## Cd4SeS3 [P-43m]
r2SCAN+rVV10 results
ΔEf: -0.77 eV atom⁻¹

## uranium manganese carbide U2Mn2C3 [C2/m]
r2SCAN meta-GGA results
ΔEf: -0.23 eV atom⁻¹